First-principles data

* Cs$_{2}$F$_{6}$KLu [I4/m]: DFT-r2SCAN formation energy -3.59 eV atom⁻¹
* Cs2HgF6 [P63mc]: DFT-r2SCAN m$_{e}$* 19.00 m₀
* Cl$_{5}$I$_{2}$Mn$_{2}$Rb$_{3}$ [I4/mmm]: r2SCAN+U+rVV10 shifted to the HSE06 gap static refractive index n(0) 1.80, ε$_{inf}$ 3.25, index of refraction at 589 nm 1.84, long-wavelength Δn 0.037, birefringence value (Δn) at λ = 589 nm 0.044, ν$_{d}$ 31
* GaIn$_{2}$Rh$_{2}$ [P4/mbm]: DFT-r2SCAN real permittivity ε′ at 633 nm 2.3, imaginary part of the dielectric function at 633 nm 17
* FeRh12Ir3 [P4/mmm]: DFT-r2SCAN formation energy -0.03 eV atom⁻¹
* Bi2FeO(SeO3)2Cl3 [P21/m]: r2SCAN+U+rVV10 V$_{zz}$(Fe) -3.82 ×10²¹ V/m², EFG asymmetry (Fe) 0.65
* FeBO$_{3}$ (iron borate) [Pnma]: r2SCAN+U bulk modulus 185 GPa [experiment: FeBO3 (trigonal, R-3c): bulk modulus 223.5 GPa (298 K, adiabatic, Hill average of single-crystal stiffnesses, Brillouin scattering)]
* Cl$_{15}$NiZr$_{6}$ [Im-3m]: DFT-r2SCAN bulk modulus 33 GPa
* F$_{8}$Na$_{6}$V [Fm-3m]: r2SCAN+U μ$_{0M}$ 0.18 T
* AsF$_{9}$MoO [P2$_{1}$/c]: r2SCAN+rVV10 V$_{zz}$(Mo) -12.6 ×10²¹ V/m², EFG asymmetry (Mo) 0.69, magnitude of the Mo quadrupole coupling constant 6.70 MHz, max. NQR freq. (Mo) 1.87 MHz, V$_{zz}$(As) 15.5 ×10²¹ V/m², EFG asymmetry (As) 0.02
* BaGe$_{2}$Mg$_{4}$ [P4$_{2}$/mnm]: DFT-r2SCAN real permittivity ε′ at 633 nm 3.5, imaginary part of the dielectric function at 633 nm 23
* Br$_{5}$MgMnTl [C2/c]: r2SCAN+U+rVV10 theoretical bandgap energy 4.15 eV